Simulation summary

At the LDA level, rhombohedral Y$_4$NiS$_3$(0001) (space group #166) (no spin) shows a surface energy per unit area of 1.36 J m⁻².
At the r²SCAN level, rhombohedral potassium metaantimonate (space group #148) shows a vdW-corrected r2SCAN phonon thermal conductivity κ$_{ph}$ in the direction of best heat conduction at 300 K of 8.13 W/(m·K).
According to r²SCAN, AsSe2 (space group P21) (temperature: 600, carriers: holes, doping: 19) has a μ$_h$ (AMSET, 600 K, second-best axis) of 6 cm2/V·s, a polar optical phonon (POP) fraction of intrinsic hole scattering at 600 K of 90 %, an intrinsic hole–polar-phonon scattering rate at 600 K of 175.8 per ps, an AMSET-calculated mobility at 600 K for a hole concentration of 10¹⁹ cm⁻³ of 5 cm2/V·s, a hole conductivity σ$_p$ from AMSET (10¹⁹ holes/cm³, 600 K) of 8 S/cm and a maximum p-type power factor along the best axis at 600 K from AMSET of 9.6 μW/(cm K²).
According to PBEsol, rhombohedral Li$_2$BaMg$_2$Ge$_2$ (space group #166) has a bulk resistivity at room temperature of 69.8 uOhm cm.
At the r2SCAN+rVV10 level, tetragonal Ti$_4$MnBi$_2$(110) (space group #140) shows a surface energy per unit area of 1.03 J m⁻².
According to phonons alone in r2SCAN, at 300 K, hexagonal Ti$_2$AlN (space group #194) has an electronic mean free path ℓ at T = 300 K calculated with r²SCAN of 8.3 nm.
According to r2SCAN, from the optical spectrum, LaPdCuSi2 (space group I-4m2) has a conduction-electron plasma energy of 5.39 eV.
At the Boltzmann equation in r2SCAN+rVV10 level, monoclinic Cu$_2$CdSiTeS$_3$ (space group #8) shows a coherence fraction κ$_C$/(κ$_P$ + κ$_C$) at 300 K in vdW-corrected r2SCAN of 2.68 %, a max/min LTC anisotropy at 300 K (DFT-r2SCAN + BTE) of 1.21, a lowest principal lattice thermal conductivity at 300 K from the phonon Boltzmann equation with r2SCAN force constants of 3.15 W/(m·K), a mode-averaged phonon linewidth normalized by frequency at 300 K in r2SCAN with van der Waals corrections of 3.5 % and a BTE-calculated mean phonon thermal conductivity κ$_{ph}$ at 300 K using the r²SCAN functional of 3.45 W/(m·K).
At the r²SCAN level, monoclinic KPdP (space group #14) shows a mass per unit volume of 4.01 g/cm^3, an energy relative to competing phases of -1 meV atom⁻¹, an atomisation energy per atom of 3.36 eV per atom and a DOS at E$_F$ of 0.242 per eV per atom.
According to r²SCAN, C$_4$Er$_4$U (space group C2/m, monoclinic) has a mass per unit volume of 10.08 g/cm^3, an energy relative to competing phases of 11 meV atom⁻¹ and a DOS at E$_F$ of 0.37 per eV per atom.
According to HSE06, monoclinic Cu$_2$SiSe$_3$ (space group #9) has an E$_f$ of -0.43 eV per atom.
According to r²SCAN, YIrAl (space group Pnma) has an E$_f$ of -1.02 eV per atom.
According to r²SCAN, hexagonal BaNbS$_3$ (space group #194) has a shear modulus of elasticity of 13 GPa and an elastic modulus (E) of 36 GPa.
At the r²SCAN level, monoclinic Cu$_3$PSe$_3$S(22$\bar{3}$) (space group #8) (remark: may be polar) shows a surface energy per unit area of 0.38 J m⁻².
At the r²SCAN level, rhombohedral Pd$_3$Se$_2$ (space group #155) shows a shear modulus of elasticity of 33 GPa and an elastic modulus (E) of 89 GPa.
According to r²SCAN, the (001) surface of ScSbTe (space group Pnma) (remark: may be polar) has a surface energy per unit area of 0.55 J m⁻².